Simulation summary

Task: estimate the CCSD(T) with measured sublimation enthalpies result for the reaction RuF5(g) + 5/2 CH3CH(CH3)OH(g) → Ru(s) + 5/2 CH3C(CH3)O(g) + 5 HF(g).
Answer: ΔrH(298 K) -4.59 eV